DFT results

formula	case	method	remark	result
amorphous TiSi2O6	one NH3 molecule, at one cell's bottleneck, in a ring of 1 Ti, 5 Si and 6 O atoms, centred 1.66 Å from the nearest atom of the undisturbed glass, closest contact H to O 1.76 Å	transition-state theory on r2SCAN+rVV10	not checked against measurements; a learned potential made the glass; may hold only below about 10^-7 Pa; one of the path's saddles is unconfirmed, so the barrier may be too low; a lower path may be missing; uncertain by an order of magnitude or more; a real film may be far more permeable	log₁₀[P/(mol m⁻¹ s⁻¹ Pa⁻¹)] (that cell, dilute gas, 25 °C) -22.9
low-density a-SiO₂	one NO molecule	transition-state theory on r2SCAN on r2SCAN+rVV10 geometries	not checked against measurements; the glass is a bond-switching model; the search can miss sites where the gas takes an electron or reacts; uncertain by an order of magnitude or more; a real film may be far more permeable; in some cells what the saddle joins is unconfirmed, or the top is approximate, as no saddle converged	log10 P (P in mol m⁻¹ s⁻¹ Pa⁻¹, dilute gas, 25 °C, median of 5 cells) -14.0; log10 P (P in mol m⁻¹ s⁻¹ Pa⁻¹, dilute gas, 200 °C, median of 5 cells) -13.9; log10 P (P in mol m⁻¹ s⁻¹ Pa⁻¹, dilute gas, 400 °C, median of 5 cells) -13.8; log10 P (P in mol m⁻¹ s⁻¹ Pa⁻¹, dilute gas, 900 °C, median of 5 cells) -13.5